First-principles data

Task: estimate the HSEsol result for WS2 (P-6m2) (at 3 GPa).
Answer: effective mass of electrons 0.51 m_0

Q: What does HSE give for Pt<sub>5</sub>S (C2/m)?
A: The frequency of the lowest Γ-point optical mode (negative values denote imaginary frequencies) is -174.5 cm^-1.

Q: What does optB88-vdW give for Cu<sub>14</sub>GeMn (P4/mmm) (remark: doubtful: it includes the strain energy of another functional's geometry)?
A: The formation energy from the elements is 0.06 eV/atom.

Task: estimate the PET-OMat-S (machine-learned potential) result for Cr2Au5Si (Pbam) (remark: not the ground state; without LO-TO splitting).
Answer: highest phonon wavenumber at q = 0 (without LO–TO splitting) 279 cm^-1

Task: estimate the DD-r2SCANH result for Mg3CrO6 (R3).
Answer: calculated electronic band gap 1.70 eV

Q: What does DFT-LDA give for In<sub>2</sub>RhV<sub>5</sub> (P-4m2)?
A: The density of states N(E) averaged over approximately E<sub>F</sub> ± 0.2 eV is 0.771 states/eV per atom.

Q: What does HSE give for CaSnNb2O8 (I-4m2)?
A: The reflectivity at 589 nm is 11.03 %, the n at 589 nm is 1.995, the imaginary part of the refractive index at 589 nm is 0.000, the n at 193 nm is 2.525 and the imaginary part of the refractive index at 193 nm is 0.381.

Q: What does HSE give for Mo<sub>2</sub>NiPt (Pmm2)?
A: The atomic volume is 13.9 Å^3/atom.